compound; symmetry; system; theory; result
HfAuAl; P-6m2; (11-20) surface, 6.6 Å film; r²SCAN; "mean distance to the nearest neighbour 2.681 Å; distance between the film's outermost nuclei 4.800 Å; shortest distance between two atoms 2.520 Å"
orthorhombic V3Mo; Cmcm, orthorhombic; (010) surface plane, 4.2 Å film; r²SCAN; "mean distance to the nearest neighbour 2.357 Å; distance between the film's outermost nuclei 2.053 Å; shortest distance between two atoms 2.321 Å"
Mg4NiAu2; R-3m; (10-10) surface, 5.2 Å film; r²SCAN; "mean distance to the nearest neighbour 2.611 Å; distance between the film's outermost nuclei 4.058 Å; shortest distance between two atoms 2.503 Å"
rhombohedral PtAuAg2; R-3m, rhombohedral; (11-20) surface plane, 8.4 Å film; r²SCAN; "mean distance to the nearest neighbour 2.746 Å; distance between the film's outermost nuclei 7.151 Å; shortest distance between two atoms 2.592 Å"
monoclinic V3W6Cr2; C2/m, monoclinic; (110) surface plane, 12.7 Å film; r²SCAN; "mean distance to the nearest neighbour 2.546 Å; distance between the film's outermost nuclei 11.73 Å; shortest distance between two atoms 2.366 Å"
monoclinic RbBeI3; C2/m, monoclinic; (001) surface plane, 6.0 Å film; HSE06; "mean distance to the nearest neighbour 2.655 Å; distance between the film's outermost nuclei 3.075 Å; shortest distance between two atoms 2.370 Å"
tetragonal Rh2Pt; I4/mmm, tetragonal; (001) surface plane, 11.5 Å film; r²SCAN; "mean distance to the nearest neighbour 2.685 Å; distance between the film's outermost nuclei 9.565 Å; shortest distance between two atoms 2.669 Å"
monoclinic Pd2In; C2/m, monoclinic; (110) surface plane, 7.4 Å film; r²SCAN; "mean distance to the nearest neighbour 2.690 Å; distance between the film's outermost nuclei 6.111 Å; shortest distance between two atoms 2.639 Å"
orthorhombic TiB (titanium monoboride); Cmcm, orthorhombic; (100) surface plane, 9.8 Å film; r²SCAN; "mean distance to the nearest neighbour 2.038 Å; distance between the film's outermost nuclei 8.102 Å; shortest distance between two atoms 1.730 Å"
monoclinic Hf2ZrTiSe8; C2/m, monoclinic; 2D form, 1 layer; HSE06+D3; "mean distance to the nearest neighbour 2.610 Å; height between the outermost atoms 3.158 Å; lattice constant a 7.413 Å; lattice constant b 12.84 Å"
orthorhombic InGaPSb; Pmm2, orthorhombic; (100) surface plane, 14.7 Å film; r²SCAN; "mean distance to the nearest neighbour 2.521 Å; distance between the film's outermost nuclei 13.60 Å; shortest distance between two atoms 2.342 Å"
orthorhombic LaCoO3 (lanthanum cobaltate); Pnma, orthorhombic; (001) surface plane, 10.8 Å film; r²SCAN; "mean distance to the nearest neighbour 1.984 Å; distance between the film's outermost nuclei 10.34 Å; shortest distance between two atoms 1.847 Å"